DFT results

Within DFT-r2SCAN, ScNi6In6 in Immm, #71 (remark: metallic, and in good metals electrons carry most of the heat) is found to have a Pugh ratio (K/G) of 2.22, a P-wave velocity VP of 4.79 km/s, a shear sound velocity of 2.54 km/s, a mean sound velocity vm of 2.84 km/s, a Debye temperature of 335 K and a minimum lattice thermal conductivity κ_min of 0.86 W m-1 K-1.
Measurements on Nb0.25Ta0.75 (alloy, Im-3m) find a Debye temperature of 260 K. Within DFT-r2SCAN, Ta3Nb in P4/mmm, #123 (remark: metallic, and in good metals electrons carry most of the heat) is found to have a Pugh ratio (K/G) of 3.39, a P-wave velocity VP of 4.32 km/s, a shear sound velocity of 1.99 km/s, a mean sound velocity vm of 2.24 km/s, a Debye temperature of 254 K and a minimum lattice thermal conductivity κ_min of 0.67 W m-1 K-1.
Within DFT-r2SCAN, Nb2Cu3Al in P63/mmc, #194 (remark: metallic, and in good metals electrons carry most of the heat) is found to have a Pugh ratio (K/G) of 2.18, a P-wave velocity VP of 5.95 km/s, a shear sound velocity of 3.17 km/s, a mean sound velocity vm of 3.55 km/s, a Debye temperature of 438 K and a minimum lattice thermal conductivity κ_min of 1.2 W m-1 K-1.
SnGe3 in P-4m2, #115 was studied in DFT-r2SCAN (remark: metallic, and in good metals electrons carry most of the heat), where its Pugh ratio (K/G) equals 1.42, its P-wave velocity VP equals 4.67 km/s, its shear sound velocity equals 2.81 km/s, its mean sound velocity vm equals 3.11 km/s, its Debye temperature equals 313 K and its minimum lattice thermal conductivity κ_min equals 0.66 W m-1 K-1.
Ta2Ni9Cu in P4/mmm, #123 was studied in DFT-r2SCAN (remark: metallic, and in good metals electrons carry most of the heat), where its Pugh ratio (K/G) equals 2.29, its P-wave velocity VP equals 5.63 km/s, its shear sound velocity equals 2.96 km/s, its mean sound velocity vm equals 3.31 km/s, its Debye temperature equals 435 K and its minimum lattice thermal conductivity κ_min equals 1.3 W m-1 K-1.
Within DFT-r2SCAN, MgZr2Ag in P4mm, #99 (remark: metallic, and in good metals electrons carry most of the heat) is found to have a Pugh ratio (K/G) of 2.09, a P-wave velocity VP of 4.56 km/s, a shear sound velocity of 2.46 km/s, a mean sound velocity vm of 2.75 km/s, a Debye temperature of 296 K and a minimum lattice thermal conductivity κ_min of 0.69 W m-1 K-1.
Within DFT-r2SCAN, Sr5Si3F in I4/mcm, #140 (remark: metallic, and in good metals electrons carry most of the heat) is found to have a Pugh ratio (K/G) of 1.45, a P-wave velocity VP of 4.61 km/s, a shear sound velocity of 2.76 km/s, a mean sound velocity vm of 3.06 km/s, a Debye temperature of 298 K and a minimum lattice thermal conductivity κ_min of 0.60 W m-1 K-1.
Within DFT-r2SCAN, Ru4O3F9 in P1 is found to have a Pugh ratio (K/G) of 1.31, a P-wave velocity VP of 4.63 km/s, a shear sound velocity of 2.84 km/s, a mean sound velocity vm of 3.14 km/s, a Debye temperature of 407 K and a minimum lattice thermal conductivity κ_min of 1.1 W m-1 K-1.